| crystal | symmetry | case | functional | remark | result |
|---|---|---|---|---|---|
| S (sulphur) | P3121, #152 | - | r²SCAN+D3(BJ) | - | conduction-band effective mass 1.33 m₀ |
| GaAlP2 | P3m1, #156 | - | PBEsol | - | average volume per atom 20 Å3/atom |
| GeSiC2 | R3m, #160 | at 4.5 gigapascals | PBE+D3(BJ) | - | length of lattice vector a 3.131 Å; unit cell dimension c 16.24 Å; ρ_calc 4.505 g cm⁻³; nearest-neighbor distance averaged over all atoms 1.895 Å; minimum first-shell coordination distance d_min of Ge 1.932 Å; longest Ge–X distance (X = first-shell neighbor) 1.932 Å |
| CdZnO2 | Pmmm, #47 | - | LDA | doubtful | N(E) within ~0.4 eV of EF 0.079 states/eV per atom |